Simulation summary

Within DFT (PBEsol), the band of the rock of CH2 bonded to C and N (mixed with the rock of CH3 bonded to C; the lower in wavenumber of 2 such; one mode per cell) at the reacting site after the step N-H* + Hf(NEtMe)4 → N-Hf(NEtMe)3* + HNEtMe on α-cristobalite SiO2(101) slab bearing 4.9 NH2 per square nanometer of surface (1.6 nm² cell) (remark: not checked against measurements; one of several forms of this termination; the product may have lower forms) is found to have an infrared intensity (per cell, field normal to the surface) of 0.0 km/mol. Within DFT (PBEsol), the band of the torsion of SiH bonded to Ge (mixed with the bend of H bonded to two Si; one mode per cell) at the reacting site after the step SiH2Cl* → SiH* + HCl(g) (at two bonded surface atoms (Ge-SiH2Cl and Ge-H)) on otherwise H-terminated Si(110) (1.3 nm² cell) (remark: not checked against measurements; the product may have lower forms; rough, from few k-points) is found to have an infrared intensity (per cell, summed over both in-plane directions) of 22 km/mol.